Al4Se3S (space group P-6m2) | PBE+D3(BJ) | mean atomic volume 23.7 Å^3/atom
In2GaP2Sb (space group P3m1, no. 156) | PET-MAD-S 1.6 (machine-learned potential) | B0 57 GPa
ZrNb3C4 (space group R-3m, no. 166) | vdW-DF | mean atomic volume 12.0 Å^3/atom
Ga4C (space group Pm-3m, no. 221) | GGA-PBE | mean atomic volume 16.9 Å^3/atom